According to r2SCAN, a Ti_{i} center in gallium nitride has a minimum Ti–N interatomic distance in charge state +4 of 1.92 Å, a minimum Ti–N interatomic distance in charge state +3 of 1.85 Å and a minimum Ti–N interatomic distance in charge state +2 of 2.10 Å.